Calculated properties

| Crystal | Symmetry | System | Functional | Remark | Result |
|---|---|---|---|---|---|
| NbTiCAs | P-6m2 | (11-20)-oriented surface, slab thickness = 8.1 Å | r²SCAN | - | work function 4.06 eV |
| TiNbAu8 | P4/m | - | GGA-PBEsol | - | bulk modulus 183 GPa |
| VTaO$_{5}$ | Pmc2$_{1}$ | neutral missing O atom (site 5 of 5), 28-atom supercell | r²SCAN | - | net spin moment of the cell 2.003 μB; largest spin moment on one atom 0.925 μB |
| ordered Ga$_{0.625}$Al$_{0.375}$As | R3m | Pb atom occupying an Al lattice site (site 2 of 3), 1 in every 9 substituted | HSE | - | calculated gap between filled and empty levels 0.000 eV; largest spin moment on one atom 0.103 μB |
| Co$_{3}$Mn | I4/mmm | (100)-oriented surface, slab thickness = 8.6 Å | MACE-MPA-0 (machine-learned potential) | - | surface energy 2.34 J/m² |
| Fe$_{3}$W$_{2}$Si | P6$_{3}$/mmc | (10-10)-oriented surface, slab thickness = 4.1 Å | r²SCAN | - | density of states within about 0.2 eV of the Fermi level 0.999 states/eV per atom; spin polarisation near the Fermi level 0.00 %; largest spin moment on one atom 2.940 μB |
| Cu$_{8}$Sb | I4/mmm | - | r²SCAN | - | volume 12.7 Å³ per atom |
| ZrNaS$_{2}$ | R-3m | - | r2SCAN-L | - | calculated band gap 0.00 eV |
| Rh$_{9}$La$_{3}$B$_{2}$Ge | P-3m1 | neutral B self-interstitial, 30-atom supercell | r²SCAN | - | density of states within about 0.4 eV of the Fermi level 0.333 states/eV per atom |
| ordered Mg$_{0.25}$Cd$_{0.25}$Zn$_{0.5}$Te | R3m | neutral Cd-on-Zn antisite defect (site 1 of 2), 32-atom supercell | evGW@r2SCAN | - | calculated widest gap near the Fermi level 2.265 eV; calculated gap between filled and empty levels 2.265 eV |
| ordered In$_{0.6}$Al$_{0.4}$Sb | Cm | neutral missing Sb atom (site 2 of 5), supercell size: 30 atoms, reference: pure elements | r2SCAN+rVV10 | doubtful: it includes the strain energy of another functional's geometry | formation energy 2.61 eV |
| Li$_{2}$H$_{8}$AsPC$_{2}$O$_{6}$ | P2$_{1}$ | - | HSE06+D3 | - | energy of mixing from LiH4PCO3 and LiH4AsCO3 in the P21/c structure 0.887 meV/atom |